Calculated properties

Within a learned potential, harmonic, on a structure that the potential relaxed and DFT didn't, hexagonal YbLiAs (#189) is found to have a lowest zone-center optical phonon frequency (MLIP, imaginary shown as negative) of 75 cm⁻¹, a MLIP highest zone-center phonon frequency without the non-analytical correction of 377 cm⁻¹, a phonon ω_min over cell-doubling q (ML potential, < 0 if imaginary) of 43 cm⁻¹, a most negative phonon frequency (MLIP, 0 if no imaginary modes) of 0 cm⁻¹, a highest phonon frequency from a machine-learned interatomic potential of 384 cm⁻¹ and a mean phonon frequency ⟨ω⟩ (MLIP) of 182 cm⁻¹. tetragonal Na3PO4 (sodium orthophosphate) (#121) was studied in a learned potential, harmonic, on a structure that the potential relaxed and DFT didn't, where its lowest zone-center optical phonon frequency (MLIP, imaginary shown as negative) equals 136 cm⁻¹, its MLIP highest zone-center phonon frequency without the non-analytical correction equals 1023 cm⁻¹, its phonon ω_min over cell-doubling q (ML potential, < 0 if imaginary) equals 25 cm⁻¹, its most negative phonon frequency (MLIP, 0 if no imaginary modes) equals 0 cm⁻¹, its highest phonon frequency from a machine-learned interatomic potential equals 1106 cm⁻¹ and its mean phonon frequency ⟨ω⟩ (MLIP) equals 404 cm⁻¹. BaCa2Br6 (Pbcn) was studied in a learned potential, harmonic, on a structure that the potential relaxed and DFT didn't, where its lowest zone-center optical phonon frequency (MLIP, imaginary shown as negative) equals 19 cm⁻¹, its MLIP highest zone-center phonon frequency without the non-analytical correction equals 262 cm⁻¹, its phonon ω_min over cell-doubling q (ML potential, < 0 if imaginary) equals 13 cm⁻¹, its most negative phonon frequency (MLIP, 0 if no imaginary modes) equals 0 cm⁻¹, its highest phonon frequency from a machine-learned interatomic potential equals 266 cm⁻¹ and its mean phonon frequency ⟨ω⟩ (MLIP) equals 110 cm⁻¹. Within PET-MAD, harmonic (on a structure that the potential relaxed and DFT didn't), tetragonal CuMgAs (#99) is found to have a lowest zone-center optical phonon frequency (MLIP, imaginary shown as negative) of 23 cm⁻¹, a MLIP highest zone-center phonon frequency without the non-analytical correction of 290 cm⁻¹, a phonon ω_min over cell-doubling q (ML potential, < 0 if imaginary) of -5 cm⁻¹ and a highest phonon frequency from a machine-learned interatomic potential of 296 cm⁻¹. Na3Ni5O10Br2 (P1) (element: Ni) was studied in PET-OMat, harmonic (on a structure that the potential relaxed and DFT didn't), where its lowest zone-center optical phonon frequency (MLIP, imaginary shown as negative) equals 22 cm⁻¹, its MLIP highest zone-center phonon frequency without the non-analytical correction equals 646 cm⁻¹, its phonon ω_min over cell-doubling q (ML potential, < 0 if imaginary) equals -20 cm⁻¹, its most negative phonon frequency (MLIP, 0 if no imaginary modes) equals -20 cm⁻¹ and its highest phonon frequency from a machine-learned interatomic potential equals 646 cm⁻¹. Within a learned potential, harmonic, on a structure that the potential relaxed and DFT didn't, orthorhombic HgRbCs2F5 (#46) (element: Rb) is found to have a lowest zone-center optical phonon frequency (MLIP, imaginary shown as negative) of 40 cm⁻¹, a MLIP highest zone-center phonon frequency without the non-analytical correction of 497 cm⁻¹, a phonon ω_min over cell-doubling q (ML potential, < 0 if imaginary) of -32 cm⁻¹, a most negative phonon frequency (MLIP, 0 if no imaginary modes) of -32 cm⁻¹ and a highest phonon frequency from a machine-learned interatomic potential of 497 cm⁻¹. cubic ThCs2Br6 (#225) (at: X) was studied in PET-MAD, harmonic (on a structure that the potential relaxed and DFT didn't), where its lowest zone-center optical phonon frequency (MLIP, imaginary shown as negative) equals -11 cm⁻¹, its MLIP highest zone-center phonon frequency without the non-analytical correction equals 179 cm⁻¹, its phonon ω_min over cell-doubling q (ML potential, < 0 if imaginary) equals 5 cm⁻¹, its most negative phonon frequency (MLIP, 0 if no imaginary modes) equals -11 cm⁻¹, its highest phonon frequency from a machine-learned interatomic potential equals 197 cm⁻¹ and its ω_min(X) (MLIP, negative if imaginary) equals 5 cm⁻¹. Within PET-MAD, harmonic (on a structure that the potential relaxed and DFT didn't), orthorhombic KScF4 (potassium scandium tetrafluoride) (#63) is found to have a lowest zone-center optical phonon frequency (MLIP, imaginary shown as negative) of -13 cm⁻¹, a MLIP highest zone-center phonon frequency without the non-analytical correction of 576 cm⁻¹, a phonon ω_min over cell-doubling q (ML potential, < 0 if imaginary) of -33 cm⁻¹, a most negative phonon frequency (MLIP, 0 if no imaginary modes) of -33 cm⁻¹ and a highest phonon frequency from a machine-learned interatomic potential of 626 cm⁻¹.